DFT results

lithium magnesium platinum antimonide LiMgPt2Sb2 in I-42d, no. 122; r²SCAN; share of sunlight that a flat surface absorbs 28 %; plasmonic quality −ε1/ε2 at 633 nm 2.85; reflectance at 633 nm 82 %; transmittance of daylight through a film 10 nm thick 72 %